Simulation summary

- YHf2Pd9 [P4/mmm]: DFT (r2SCAN) N(E_F) including spin-orbit coupling 0.12 per eV per atom
- MgAuZn2 [Pmmn]: DFT (r2SCAN) N(E_F) including spin-orbit coupling 0.20 per eV per atom
- Ni6Ir2Ga [P-1]: DFT (r2SCAN) N(E_F) including spin-orbit coupling 1.05 per eV per atom
- ordered PuBr1.5Cl0.5 [C2/m]: r2SCAN+rVV10 N(E_F) including spin-orbit coupling 0.56 per eV per atom
- CsHgTe2 [Cccm]: r2SCAN+rVV10 N(E_F) including spin-orbit coupling 0.29 per eV per atom
- Ba2AuSi2 [C2/m]: DFT (r2SCAN) N(E_F) including spin-orbit coupling 0.46 per eV per atom
- Ta6Nb5Rh [Immm]: DFT (r2SCAN) N(E_F) including spin-orbit coupling 0.94 per eV per atom, cohesive energy including spin-orbit coupling 6.97 eV per atom
- Y3Pt2Si3 [Cmcm]: DFT (r2SCAN) N(E_F) including spin-orbit coupling 0.26 per eV per atom, cohesive energy including spin-orbit coupling 5.75 eV per atom
- Ba2Ni2Sb2N [C2/m]: DFT (r2SCAN) N(E_F) including spin-orbit coupling 0.53 per eV per atom
- La3Ir2Ga4 [C2/m]: DFT (r2SCAN) N(E_F) including spin-orbit coupling 0.67 per eV per atom
- WRh6Sb [P4/mmm]: DFT (r2SCAN) N(E_F) including spin-orbit coupling 0.45 per eV per atom
- platinum monogermanide [C2/m]: DFT (r2SCAN) N(E_F) including spin-orbit coupling 0.28 per eV per atom
- CaAu2Bi2 [P21/m]: r2SCAN+rVV10 N(E_F) including spin-orbit coupling 0.21 per eV per atom
- Ca2ScIr4Ge3 [P-4m2]: DFT (r2SCAN) N(E_F) including spin-orbit coupling 0.40 per eV per atom
- Mg8Sn [I4/mmm]: DFT (r2SCAN) N(E_F) including spin-orbit coupling 0.38 per eV per atom
- Sc2Pt2Al3Si [Cm]: DFT (r2SCAN) N(E_F) including spin-orbit coupling 0.25 per eV per atom, cohesive energy including spin-orbit coupling 5.25 eV per atom